First-principles data

formula; space group; case; functional; remark; result
BiCaAsO6; P312, no. 149; -; HSE12; -; computed minimum direct energy gap 3.997 eV
AlCdPS; R3m, no. 160; -; DFT-LDA; -; formation energy per atom -0.7 eV atom⁻¹
NiCo3Fe3Mn; Pmm2, no. 25; constrained to the MnFe3Pt3Ni lattice; GGA-PBEsol; -; computed VBM–CBM gap 0.0 eV
Hf2NbCr3N6; P3m1, no. 156; -; DFT-LDA; -; "mean density of states in a window of roughly ±0.4 eV centred on EF 0.503 states/eV per atom; near-EF spin polarization 23.79 %; maximum spin magnetic moment on a single atom 1.925 Bohr magnetons"
Sc4SbTe4; C2/m, no. 12; +1% uniaxial strain parallel to [001]; HSE; -; computed VBM–CBM gap 0.0 eV
C4H8N2O2Se; P-1, no. 2; +1.5% uniaxial strain parallel to [010]; rVV10; doubtful; effective mass of electrons 3.48 m₀
Cu4La4O4SSe3; P4mm, no. 99; uniaxially strained by +1.6% along [110], zero transverse strain; GGA-PBEsol; -; "hole effective mass mh* harmonically averaged over directions 0.594 m₀; strain energy Es 2.215 meV/atom; σ_uniaxial (tensile > 0) 2.713 GPa"
Hg3GeO4; P1; -1.5% biaxial strain in the (100) plane; HSE06+D3(BJ); -; computed VBM–CBM gap 2.7 eV
Al4GaPAs4; R3m, no. 160; +1.12% [1-100]/[11-20] shear strain; SCAN+rVV10; -; computed VBM–CBM gap 1.5 eV
NiCu3Ti12; I4/mmm, no. 139; uniaxially strained by +2% along [110], zero transverse strain; GGA-PBEsol; -; "mean density of states in a window of roughly ±0.4 eV centred on EF 1.079 states/eV per atom; strain energy Es 3.480 meV/atom; σ_uniaxial (tensile > 0) 3.542 GPa"
VGe2; I4/mmm, no. 139; -; r²SCAN; -; bulk modulus K 146 GPa
Al2Ca3P4; C2/c, no. 15; -; GGA-PBEsol; -; formation energy per atom -1.0 eV atom⁻¹